InGaZnO4 (P2/m, monoclinic), Li_Zn-Li_Zn pair, ordered alloy; PBE0; ε(-/2-) − Ev 1.62 eV
Li2CN2 (I4/mmm, tetragonal), N_i; HSE06; ε(+/0) − Ev 2.79 eV; Ec − ε(+/0) 2.10 eV; ε(0/-) − Ev 3.22 eV; Ec − ε(0/-) 1.67 eV; ε(-/2-) − Ev 4.29 eV; Ec − ε(-/2-) 0.61 eV
ZnBeTe2 (Pmn2_1, orthorhombic), Zn_Te, Wyckoff position 2a (0, 0.86, 0.23); DD-RSH-CAM; ε(-/2-) − Ev 2.07 eV; Ec − ε(-/2-) 0.80 eV
AgSO3F (P21), Cd on Ag's site, site 2a at 0.21 0.53 0.22; r2SCAN with HSE06 band edges; ε(+/-) − Ev 3.34 eV; Ec − ε(+/-) 1.05 eV